crystal, space group, functional, bulk modulus B0 [GPa]
LiMgZnCoMn₂O₈, No. 78, r²SCAN+U, 166